Calculated properties

Crystal & Space group & System & Theory & Remark & Result \\
\hline
Be2ClF7 & Cc & - & BSE on r2SCAN & - & linear dichroism in Cl K-edge XAS 2.10 Mb; BSE depth of the lowest-energy Cl K-edge XAS peak below the CBM 7.0 eV \\
Cu$_3$CsSe$_3$ & P6$_3$/mcm & (10-11) facet & r2SCAN+rVV10 & - & work function Φ 4.53 eV \\
Al$_3$Ru & P4$_2$/mnm & temperature: 300 & HSE06 & - & BTE-calculated κ$_{latt}$ in the direction of easiest heat flow at 300 K (DFT-HSE06) 9.66 W/m·K; isotopically pure mean κ$_L$ at 300 K (HSE06, BTE) 9.05 W/m·K; four-phonon scattering fraction for heat-carrying phonons at 300 K (BTE, HSE06) 3.7 %; Λ$_{50}$ at 300 K (phonon BTE, HSE06) 66.2 nm; HSE06 lattice thermal conductivity in the a direction at 300 K from the phonon BTE 9.66 W/m·K; κ$_{lat}$ along the b axis at 300 K from the phonon Boltzmann equation in HSE06 9.66 W/m·K \\
In$_2$PbS$_4$ & Pnma & - & r²SCAN & - & bulk modulus B 63 GPa \\
Sn$_3$CuNi$_2$Zr$_3$ & P3m1 & (10-12) facet, non-spin-polarized & r²SCAN & - & surface formation energy 1.74 J/m² \\
NbFeRuAl & P4/nmm & (112) surface, no spin & r²SCAN & - & work function Φ 4.48 eV \\
AuAgSiSe$_3$ & Cc & - & r²SCAN & - & E$_f$ -0.31 eV atom⁻¹ \\
V$_3$Mg$_4$NaO$_{12}$ & I-42d & - & r²SCAN & - & shear modulus μ 58 GPa; elastic modulus (E) 149 GPa \\
Al$_{11}$Mg$_4$Ge$_4$BN$_{20}$ & P1 & - & r²SCAN & - & mean atomic volume 10.6 Å3/atom \\
GeTe & P2$_1$3 & - & HSE06 with spin-orbit coupling & - & difference between the direct and fundamental band gaps (HSE06+SOC) 0.00 eV; SOC-induced band gap narrowing (HSE06) 0.11 eV \\
HfCuTlSe$_3$ & Cmcm & temperature: 300 & derived from AMSET without the carriers' screening of phonons (r2SCAN's bands fitted to HSE06's, with spin-orbit coupling), and from the phonons' Boltzmann equation (r2SCAN+rVV10) & - & n-type zT_max at 600 K with κ$_{lat}$ extrapolated from 300 K 1.14 \\
SmNi2Si2 & I4/mmm & - & r²SCAN & - & calculated density 7.06 g/cm³; DOS at the Fermi level 0.603 per eV per atom \\
PtPd$_2$ & Immm & (012) facet & r2SCAN+rVV10 & - & work function Φ 5.34 eV \\
TlZn$_{10}$Hg & I4$_1$/amd & (310) facet & GGA-PBEsol & - & surface formation energy 0.72 J/m² \\
KBa$_4$Be$_4$V$_2$O$_{18}$B$_4$ICl$_2$ & P4$_2$nm & - & GGA-PBEsol & - & mean atomic volume 14.6 Å3/atom \\
MgLiAsS$_4$ & I-4 & - & r²SCAN & - & 58.4 nm reflectivity calculated with time-dependent DFT 5.9 %; 30.4 nm reflectivity calculated with time-dependent DFT 0.10 %; 1/α at 58.4 nm (TDDFT) 22.6 nm; 1/α at 30.4 nm (TDDFT) 336.6 nm; optical penetration depth at 30.4 nm divided by that at 58.4 nm 14.9 \\
GeSi8As7 & P2/m & - & HSE06 & - & calculated smallest valence-to-conduction band separation at the same k-point 1.91 eV \\
Ru$_4$TaZr$_2$Er & P4/mmm & (110) facet & r²SCAN & - & work function Φ 3.31 eV \\
Al$_2$Ni$_2$Ge$_2$O$_9$ & P-3c1 & temperature: 300 & r2SCAN+U & without scattering by spins & largest eigenvalue of κ$_{lat}$ (r2SCAN+U, phonon BTE, T = 300 K) 19.12 W/m·K; directionally averaged isotopically pure lattice thermal conductivity κ$_{lat}$ at 300 K from the Boltzmann transport equation with r²SCAN+U 16.69 W/m·K; κ$_{ph}$,a (300 K, r2SCAN+U BTE) 14.86 W/m·K; b-axis κ$_L$ at 300 K from the phonon BTE with r2SCAN+U 14.86 W/m·K; c-axis lattice thermal conductivity at 300 K from the Boltzmann transport equation with r2SCAN+U 19.12 W/m·K \\
ReOsB4 & Amm2 & - & r²SCAN & - & E$_f$ -0.38 eV atom⁻¹ \\
InNb$_4$Zr$_2$ & I4/mmm & - & linear response in PBEsol & - & electron-phonon coupling constant λ 1.06 \\
YPS & Pnma & - & phonons at Γ and the response to a field (r2SCAN) & - & low-frequency dielectric constant used as input to AMSET 18.0; effective polar optical phonon energy 32 meV \\
IrLa$_4$O$_7$ & C2/m & - & Meep, on r2SCAN & - & photomask dense-line image contrast 99.8 %; mask-induced best-focus difference between two pitches 14.9 nm \\
CuGaF4 & P21/c & - & r2SCAN+D4 & - & mean atomic volume 12.9 Å3/atom \\